orthorhombic lanthanum copper oxide La2Cu2O5 (space group #55), +1.6% isotropic strain within the (100) plane
functional: r²SCAN
distance from copper to the furthest atom in its first coordination sphere: 1.979 Å
out-of-plane strain ε⊥ for the (100) orientation: -1.615 %

orthorhombic Na2CuSbS4 (space group #38), +3% isotropic strain within the (001) plane
functional: r²SCAN
distance from copper to the furthest atom in its first coordination sphere: 2.454 Å
out-of-plane strain ε⊥ for the (001) orientation: -4.591 %

orthorhombic intermetallic CuPtNi2Al2 (space group #38)
functional: r²SCAN
distance from copper to the furthest atom in its first coordination sphere: 2.658 Å

Cu4P3S4 (space group P-1), -1.6% biaxial strain in the (001) plane
functional: r²SCAN
distance from copper to the furthest atom in its first coordination sphere: 2.941 Å
out-of-plane strain ε⊥ for the (001) orientation: 1.537 %